Simulation summary

At the vdW-DF-cx level, In1 O3 Y1 (Pna2_1, #33) (with the lattice vectors of BiInO3) shows a calculated min. direct gap of 2.263 eV.

According to vdW-DF2, LiAgGa2S4 (I-42m) has a calculated E_g of 0.99 eV.

According to rVV10, MgNbVO2F8 (Cm) (+3.6% uniaxial strain along [100], other dimensions held) has a strain energy E_s of 2.975 meV per atom and a σ (uniaxial, tension positive) of 1.715 GPa.

According to r²SCAN+rVV10, Se2 Te2 Ti1 W1 (P-6m2, #187) (with the lattice vectors of NbWSe2Te2) has a lowest ω_opt(Γ) (< 0 if imaginary) of 19.27 cm-1.

At the HSE06 level, Cd1 Sc1 Y1 (I4mm, #107) shows a mean atomic volume of 26.1 Å³ per atom.

According to PBEsol, ordered In0.6Al0.4Sb0.4As0.6 (R3m, #160) (+1% axial strain in the [1-100] direction) (remark: without LO-TO splitting) has a highest Γ-point phonon frequency of 352 cm-1.

According to r²SCAN+SOC, Fe2 Nb9 Ru1 (C2/m, #12) (biaxially strained by +2% in the (001) plane) has a mean atomic volume of 16.5 Å³ per atom.

According to HSE06, Ga4N2PAs (R3m) has a ΔH_f of -0.16 eV per atom.